DFT results

Task: estimate the DD-r2SCANH with spin-orbit coupling result for cubic AsRhSe (P213).
Answer: calculated bandgap energy 1.3 eV

Q: What does band alignment in G0W0 (on r2SCAN's bands) give for the (211) surface of cubic BaTiO3 (Pm-3m) (remark: the crystal distorts in a learned potential)?
A: The G0W0 ionization potential is 6.83 eV and the depth of the G0W0 conduction band minimum below the vacuum level at the most stable surface is 3.50 eV.
When BaTiO3 (phase not stated) is measured, the electron affinity is 3.82 eV (conduction band minimum relative to vacuum).

Q: What does a hydrogen-like model (on r2SCAN+rVV10's band mass) give for Zr on Bi's site in Bi2SnS4 (R-3m) (remark: a hydrogen-like estimate)?
A: The HSE06 ionization energy of the deepest defect level, measured from the nearer band edge is 0.00 eV and the EC − ED for Zr (HSE06) is 0.00 eV.

Task: estimate the r²SCAN result for the (10-12) surface plane of trigonal BiO6Ru2 (P-31m).
Answer: surface energy σ 0.9 J/m^2

Q: What does r²SCAN give for the (31-1) surface plane of monoclinic Fe2Mn5 (C2/m) (slab: large)?
A: The r²SCAN adsorption energy of C is 1.25 eV, the r²SCAN adsorption energy of O is -1.66 eV and the carbon adsorption energy minus oxygen adsorption energy with the r2SCAN meta-GGA functional is 2.90 eV.

Task: estimate the r²SCAN result for orthorhombic AlVZr (Amm2).
Answer: volume per atom 18 Å³/atom

Q: What does r²SCAN give for YVO4 (I41/amd)?
A: The theoretical density is 4.24 g/cm³, the energy relative to competing phases is -200 meV per atom and the cohesive energy is 6.65 eV per atom.
As measured, YVO4 (I41/amd) has a density of 4.22 g/cm³ (298 K).

Task: estimate the HSE06+D3 result for chalcopyrite CdSnP2 (I-42d).
Answer: total magnetic moment per atom 0.0 μB/atom

Q: What does r²SCAN give for trigonal Fe3Si2V (P-3m1)?
A: The total magnetic moment per atom is 0.0 μB/atom.

Task: estimate the r²SCAN result for tetragonal Pt4Ta (I4/m).
Answer: heat of formation -0.6 eV per atom

Q: What does r²SCAN give for monoclinic Ba7Ga32O56Sn (C2) (nonmagnetic calculation)?
A: The calculated bandgap energy is 2.8 eV.

Q: What does r²SCAN give for ScZr5N6 (C2/m)?
A: The surface energy of the easiest face's energetically favored termination at the upper limit of the N chemical potential is 1.51 J/m^2.

Task: estimate the the study of a defect (r2SCAN, against HSE06's band edges) result for interstitial O in Al2AsP (P-4m2).
Answer: formation energy of the defect with the Fermi level at mid-gap, under growth conditions that favour it 2.52 eV and ΔEf of the interstitial (EF at mid-gap, μ of the pure element) -2.16 eV

Q: What does HSE06 give for cubic O8SnZr3 (P-43m)?
A: The calculated minimum direct band gap is 5.81 eV and the calculated SOC-corrected band gap is 5.77 eV.

Q: What does DD-RSH-CAM give for monoclinic C4F12S2 (P21/c)?
A: The calculated bandgap energy is 9.1 eV.

Task: estimate the r²SCAN result for cubic Laves phase CaPt2.
Answer: heat of formation -1.0 eV per atom

Task: estimate the PBEsol result for Hf4NbN4 (I4/m).
Answer: volume per atom 12 Å³/atom

Q: What does r²SCAN give for the (10-17) surface of BaCu2Ga (R-3m)?
A: The surface energy σ is 0.8 J/m^2.

Task: estimate the the study of adsorption in HSE06+D4 (starting from r2SCAN's structures) result for the (100) surface plane of Ruddlesden-Popper Hf2O7Sr3 (Cmc21).
Answer: fluorine adsorption energy E_ads at the HSE06-D4 level 0.709 eV

Task: estimate the r²SCAN result for monoclinic O5Pb3Si (P21).
Answer: electronic dielectric permittivity εel (r2SCAN meta-GGA) 4.91

Task: estimate the HSE06 result for AgSn2Sb3 (Cc).
Answer: calculated bandgap energy 0.0 eV

Task: estimate the HSE06 result for rhombohedral Ag3As2K3 (R-3m).
Answer: total magnetic moment per atom 0.0 μB/atom

Q: What does r2SCAN+U give for triclinic MoO32Sr16V7 (P-1)?
A: The heat of formation is -3.0 eV per atom.

Q: What does r2SCAN+rVV10 give for the (001) surface plane of monoclinic Ga3N20O56Ru (C2) (remark: may be polar)?
A: The surface energy σ is 0.3 J/m^2.